Simulation summary

## ordered Hf₀.₅Zr₀.₅O₂ (Pc), substitutional Y impurity at the Zr site neighboring a substitutional La impurity at the Zr site, polar orthorhombic phase, Hf and Zr in alternate (001) planes, charge 0
r²SCAN results
remark: such values missed their lab check
initial-state O 1s ΔBE referenced to the defect-free host (1 atom, distance to defect center 3.2 Å, algebraic minimum over 2 nonequivalent sites at that distance): -0.22 eV
initial-state O 1s core-level shift (CLS, binding-energy scale) from pristine bulk for one atom in the shell 3.2 Å from the defect center, higher in value of the shell's 2 site classes: -0.14 eV
defect-induced change in the 1s binding energy of one oxygen atom 3.6 Å from the center of the defect (initial-state model, relative to the perfect crystal): 0.12 eV
defect-induced change in the 1s binding energy of one oxygen atom 3.9 Å from the center of the defect (initial-state model, relative to the perfect crystal): -0.10 eV
initial-state O 1s ΔBE referenced to the defect-free host (1 atom, distance to defect center 4.0 Å, algebraic minimum over 2 nonequivalent sites at that distance): -0.07 eV
initial-state O 1s core-level shift (CLS, binding-energy scale) from pristine bulk for one atom in the shell 4.0 Å from the defect center, higher in value of the shell's 2 site classes: 0.00 eV